Simulation summary

Ni2RuZn (P4/mmm, no. 123) was studied in r2SCAN, where its bare plasma frequency ωpl equals 5.21 eV, its √⟨v_F²⟩ equals 4.39 ×10⁵ m/s, its ρ0 × λ equals 9.11 ×10⁻¹⁶ Ω m², its minimum plasma frequency equals 3.30 eV, its Drude plasma energy (maximum over directions) equals 5.94 eV and its ρλ product along the best axis equals 7.04 ×10⁻¹⁶ Ω m².

Within r2SCAN+rVV10, Nb2NiTe6 (C2/m) is found to have a bare plasma frequency ωpl of 1.95 eV, a √⟨v_F²⟩ of 3.89 ×10⁵ m/s, a ρ0 × λ of 53.2 ×10⁻¹⁶ Ω m², a minimum plasma frequency of 0.74 eV, a Drude plasma energy (maximum over directions) of 2.96 eV and a ρλ product along the best axis of 24.9 ×10⁻¹⁶ Ω m².

Within r2SCAN+rVV10, ZrNbTe4 (C2/m, no. 12) is found to have a bare plasma frequency ωpl of 3.36 eV, a √⟨v_F²⟩ of 4.84 ×10⁵ m/s, a ρ0 × λ of 22.1 ×10⁻¹⁶ Ω m², a minimum plasma frequency of 1.55 eV, a Drude plasma energy (maximum over directions) of 4.05 eV and a ρλ product along the best axis of 15.7 ×10⁻¹⁶ Ω m².

Within r2SCAN, Pd2AuAl2 (P4/mbm, no. 127) is found to have a bare plasma frequency ωpl of 5.95 eV, a √⟨v_F²⟩ of 8.56 ×10⁵ m/s, a ρ0 × λ of 13.2 ×10⁻¹⁶ Ω m², a minimum plasma frequency of 5.75 eV, a Drude plasma energy (maximum over directions) of 6.34 eV and a ρλ product along the best axis of 9.42 ×10⁻¹⁶ Ω m².

Within r2SCAN, La3MgAl8 (R3m, no. 160) is found to have a bare plasma frequency ωpl of 2.61 eV, a √⟨v_F²⟩ of 2.93 ×10⁵ m/s, a ρ0 × λ of 23.9 ×10⁻¹⁶ Ω m², a minimum plasma frequency of 2.53 eV, a Drude plasma energy (maximum over directions) of 2.65 eV and a ρλ product along the best axis of 23.2 ×10⁻¹⁶ Ω m².

Within r2SCAN, Hf2AgAu (Pmma, no. 51) is found to have a bare plasma frequency ωpl of 3.76 eV, a √⟨v_F²⟩ of 4.56 ×10⁵ m/s, a ρ0 × λ of 17.4 ×10⁻¹⁶ Ω m², a minimum plasma frequency of 3.03 eV, a Drude plasma energy (maximum over directions) of 4.27 eV and a ρλ product along the best axis of 13.9 ×10⁻¹⁶ Ω m².

Within r2SCAN, TbCo6Ge6 (P6/mmm, no. 191) is found to have a bare plasma frequency ωpl of 2.13 eV, a √⟨v_F²⟩ of 3.25 ×10⁵ m/s, a ρ0 × λ of 37.7 ×10⁻¹⁶ Ω m², a minimum plasma frequency of 1.69 eV, a Drude plasma energy (maximum over directions) of 2.81 eV and a ρλ product along the best axis of 23.0 ×10⁻¹⁶ Ω m².

Within r2SCAN, MgIn5 (P-6m2) is found to have a bare plasma frequency ωpl of 8.32 eV, a √⟨v_F²⟩ of 12.3 ×10⁵ m/s, a ρ0 × λ of 9.16 ×10⁻¹⁶ Ω m², a minimum plasma frequency of 7.98 eV, a Drude plasma energy (maximum over directions) of 8.49 eV and a ρλ product along the best axis of 8.94 ×10⁻¹⁶ Ω m².

Within r2SCAN, Ta3W13 (Amm2, no. 38) is found to have a bare plasma frequency ωpl of 6.00 eV, a √⟨v_F²⟩ of 8.15 ×10⁵ m/s, a ρ0 × λ of 12.8 ×10⁻¹⁶ Ω m², a minimum plasma frequency of 5.95 eV, a Drude plasma energy (maximum over directions) of 6.04 eV and a ρλ product along the best axis of 12.6 ×10⁻¹⁶ Ω m².

Within r2SCAN, Ta2CoP (Amm2, no. 38) is found to have a bare plasma frequency ωpl of 3.24 eV, a √⟨v_F²⟩ of 2.71 ×10⁵ m/s, a ρ0 × λ of 13.7 ×10⁻¹⁶ Ω m², a minimum plasma frequency of 2.76 eV, a Drude plasma energy (maximum over directions) of 3.50 eV and a ρλ product along the best axis of 11.2 ×10⁻¹⁶ Ω m².

Sc6GeAs3P2 (C2/m, no. 12) was studied in r2SCAN, where its bare plasma frequency ωpl equals 2.86 eV, its √⟨v_F²⟩ equals 5.53 ×10⁵ m/s, its ρ0 × λ equals 35.4 ×10⁻¹⁶ Ω m², its minimum plasma frequency equals 2.54 eV, its Drude plasma energy (maximum over directions) equals 3.25 eV and its ρλ product along the best axis equals 26.5 ×10⁻¹⁶ Ω m².

Within r2SCAN, Zr4PdC2 (Cmcm, no. 63) is found to have a bare plasma frequency ωpl of 2.92 eV, a √⟨v_F²⟩ of 3.27 ×10⁵ m/s, a ρ0 × λ of 19.9 ×10⁻¹⁶ Ω m², a minimum plasma frequency of 1.58 eV, a Drude plasma energy (maximum over directions) of 4.16 eV and a ρλ product along the best axis of 10.1 ×10⁻¹⁶ Ω m².

Within r2SCAN, RhPdCuGe (F-43m, no. 216) is found to have a bare plasma frequency ωpl of 5.80 eV, a √⟨v_F²⟩ of 5.16 ×10⁵ m/s and a ρ0 × λ of 9.58 ×10⁻¹⁶ Ω m².

Within r2SCAN, Ni2GaAl2 (P-3m1, no. 164) is found to have a bare plasma frequency ωpl of 5.42 eV, a √⟨v_F²⟩ of 7.80 ×10⁵ m/s, a ρ0 × λ of 13.9 ×10⁻¹⁶ Ω m², a minimum plasma frequency of 4.20 eV, a Drude plasma energy (maximum over directions) of 5.94 eV and a ρλ product along the best axis of 11.6 ×10⁻¹⁶ Ω m².

Within r2SCAN+rVV10, AsP (R-3m, no. 166) is found to have a bare plasma frequency ωpl of 2.20 eV, a √⟨v_F²⟩ of 5.92 ×10⁵ m/s, a ρ0 × λ of 63.3 ×10⁻¹⁶ Ω m², a minimum plasma frequency of 1.47 eV, a Drude plasma energy (maximum over directions) of 2.49 eV and a ρλ product along the best axis of 52.1 ×10⁻¹⁶ Ω m².

Within r2SCAN, Ta6Nb (R-3) is found to have a bare plasma frequency ωpl of 7.25 eV, a √⟨v_F²⟩ of 5.41 ×10⁵ m/s, a ρ0 × λ of 5.44 ×10⁻¹⁶ Ω m², a minimum plasma frequency of 7.19 eV, a Drude plasma energy (maximum over directions) of 7.28 eV and a ρλ product along the best axis of 5.37 ×10⁻¹⁶ Ω m².